Calculations on ZnSe(001) with a Pd5In3 overlayer with r2SCAN yield an interfacial energy of 0.91 J/m2. With r2SCAN+rVV10, we obtain for cubic HfO2(110) (distorted by relaxation)/Cu(110) (remark: this method missed its lab check) an out-of-plane static dielectric constant of the film material (bulk value) of 31.9 and a high-frequency relative permittivity ε∞ of the film's bulk crystal along the interface normal of 4.93. With r2SCAN+rVV10 with HSE06 band edges, we obtain for the V(100)/InSe monolayer contact (remark: the sheet didn't stay whole; this method failed a lab check: a barrier's change between two contacts, against spectra) an electron injection barrier of 0.975 eV and a hole injection barrier of 1.437 eV. With HSE06 with spin–orbit coupling, we obtain for the Si1−xGex (x = 0.25)/Si1−xGex (x = 0.0625) heterojunction, strained to Si (001) a CBO (Si0.9375Ge0.0625 relative to Si0.75Ge0.25) of -0.061 eV, a VBO (Si0.75Ge0.25 relative to Si0.9375Ge0.0625) of 0.199 eV, a calculated Eg(Si0.75Ge0.25) of 0.935 eV and a calculated Eg(Si0.9375Ge0.0625) of 1.073 eV. With r2SCAN+rVV10, we obtain for the 2D heterostructure ZrS3/GaSe a binding energy per unit area of 14.22 meV/Å², a van der Waals gap of 3.495 angstrom and an interface dipole Δ of -0.003 eV. With HSE06, we obtain for I-42d CuAlTe2(001) on P-4m2 CdZnTe2(001) [zincblende (100)] (remark: not checked against measurements) a VBO (CuAlTe2 relative to CdZnTe2) of 0.36 eV and a CBO (CuAlTe2 relative to CdZnTe2) of 0.94 eV. With r2SCAN+rVV10, we obtain for Mo(110)/SrSb2O6(10-11) (remark: this method failed a lab check: work of separation) a work of interfacial separation of 2.56 J/m2. Calculations on the a-Ta0.7Si0.3O2.35–InGaAs2 interface with dielectric-dependent PBE0 (remark: a learned potential made the glass; this method failed its lab check) yield a calculated Eg,ins of 6.186 eV. Calculations on δ-NbN(100)/CdAs2O6(10-10) with r2SCAN+rVV10 yield a shortest interatomic distance across the interface of 1.78 angstrom and an interface dipole Δ of -3.38 eV. With r2SCAN, we obtain for YIr on AlGaN2(000-1) an interfacial energy of 1.23 J/m2. With r2SCAN+rVV10 with HSE06 band edges, we obtain for the BeTe(100)/ZnGeAs2(100) heterojunction, fit 2 (remark: not checked against measurements) a VBO (BeTe relative to ZnGeAs2) of -0.11 eV and a CBO (BeTe relative to ZnGeAs2) of 1.25 eV. Calculations on the RbLuSe2(10-11)/ScAlN2(010) [wurtzite (10-10)] heterojunction with r2SCAN+rVV10 with HSE06 band edges yield a VBO (RbLuSe2 relative to ScAlN2) of -1.19 eV and a CBO (RbLuSe2 relative to ScAlN2) of -2.74 eV. With HSE06 with spin–orbit coupling, we obtain for In0.5625Al0.25Ga0.1875As/GaAs0.4375Sb0.5625 on GaAs0.4375Sb0.5625(001) a CBO (GaAs0.4375Sb0.5625 relative to In0.5625Al0.25Ga0.1875As) of 0.275 eV, a VBO (In0.5625Al0.25Ga0.1875As relative to GaAs0.4375Sb0.5625) of -0.558 eV, a calculated Eg(In0.5625Al0.25Ga0.1875As) of 0.959 eV and a calculated Eg(GaAs0.4375Sb0.5625) of 0.675 eV. Calculations on the GaAs1−xSbx (x = 0.1875)/Ge heterojunction, strained to Ge (110) with HSE06 with spin–orbit coupling (remark: this method failed a lab check: barrier for electrons) yield a CBO (Ge relative to GaAs0.8125Sb0.1875) of -0.059 eV. With r2SCAN, we obtain for the a-Si0.8Be0.2O1.8–GaAs interface (remark: a learned potential made the glass; this method failed its lab check) an insulator density of 2.295 g/cc and an insulator's high-frequency relative permittivity ε∞ of 2.217. Calculations on Tl(0001)/ScCl3(0001) with r2SCAN+rVV10 yield a shortest interatomic distance across the interface of 3.71 angstrom and an interface dipole Δ of -0.85 eV.